Simulation summary

| Crystal | Space group | Method | Remark | CsPbCl₃–CsPbBr₃ mixing energy (Pm3̄m endmembers as reference) [meV per atom] |
|---|---|---|---|---|
| CsPbBr₂Cl | P4/mmm | PET-OMAD-S (machine-learned potential) | doubtful: the cell and its end members may not have kept one structure | 1.228 |